Calculated properties

| Crystal | System | Method | Remark | Result |
|---|---|---|---|---|
| defect of charge +2 consisting of holes self-trapped as a peroxide in non-crystalline InGaZnO4 | within a few Å of an O site at E_V, initially d(O–Zn) = 1.91 Å and d(O–In) = 2.04, 2.10 Å, E_F = E_C, vs. pristine film | DD-PBE0 | a learned potential made the glass; not checked against measurements, and a related check on crystals missed; one site in one model | defect formation energy, q = +2 3.94 eV |
| c-C(CH2CH3)CH2CH2CHCH/Ru(0001) | - | rev-vdW-DF2 | this method missed its lab check | formation energy relative to CH4(g) and H2(g) 4.43 eV |
| MoO(NH)Cl3 adsorbed on the Mo/N-terminated (001) surface of β-Mo2N | - | r²SCAN+rVV10//rev-vdW-DF2 | the same calculation in rev-vdW-DF2 missed its lab check | E_f [Mo(s)/HCl(g)/NH3(g)/H2O(g)/H2(g) references] -6.72 eV |
| Ni(CH3C(O)CHC(CH2)O)(acac) adsorbed on Ni/Si-terminated NiSi(111) | acac: acetylacetonate | r²SCAN+rVV10//rev-vdW-DF2 | the same calculation in rev-vdW-DF2 missed its lab check; close to its periodic image, so may depend on the cell's size | reaction energy to form it from solid nickel and gaseous CH4, H2O and H2 8.26 eV |
| Mo(CH2CHCH) adsorbed on Mo(110) | - | RPBE//rev-vdW-DF2 | the same calculation in rev-vdW-DF2 missed its lab check | formation energy relative to Mo(s), CH4(g) and H2(g) 3.95 eV |
| Ir(CH2CCH2) adsorbed on Ir(211) | - | optB88-vdW//rev-vdW-DF2 | the same calculation in rev-vdW-DF2 missed its lab check | formation energy relative to Ir(s), CH4(g) and H2(g) 2.15 eV |
| AlHCl adsorbed on Al-terminated Al3Ti(110) | - | r²SCAN+rVV10//rev-vdW-DF2 | the same calculation in rev-vdW-DF2 missed its lab check | formation energy with respect to solid Al and gas-phase HCl -2.00 eV |
| substitutional F at the O site in a-InGaZnO with In:Ga:Zn = 3:2:1 | O site, originally CN = 4 with r(O–Ga) = 1.98, 2.11 Å and r(O–In) = 2.12, 2.19 Å, E_C − E_F = 0, w.r.t. ½F2 and ½O2 | HSE06 | a learned potential made the glass; not checked against measurements; one site in one model | defect formation energy, q = +1 -0.88 eV |